{"formula": "initially bare 4H-SiC(11-20) after adsorption of 1.9 F per nm²", "case": "1.07 nm² surface cell", "xc": "r2SCAN+rVV10", "remark": "from a provisional projection", "bond-averaged F-Si ICOHP for added F atoms with Si coordination number 1 [eV]": -8.75, "mean ICOBI per F–Si bond, added F with 1 Si neighbours": 0.66}